When an O vacancy with added F near the interface of amorphous Al2O3 on amorphous InGaZnO4 (2.0 Å into the amorphous Al2O3 from interface 1) is calculated with DFT (r2SCAN) (remark: one site in one model; a lower structure may be missing; not checked against measurements), the binding energy versus interstitial F 4.2 Å into amorphous Al₂O₃, positive if bound, p-type limit with E_F at the a-InGaZnO₄ VBM is 2.21 eV, the binding energy (positive if bound) relative to interstitial F 4.2 Å into the amorphous Al₂O₃, Fermi level at mid-gap of amorphous InGaZnO₄ is 2.21 eV and the fluorine binding energy with respect to interstitial F 4.2 Å into amorphous Al₂O₃ (positive = bound), Fermi level at the conduction-band minimum of amorphous InGaZnO₄ is 2.21 eV.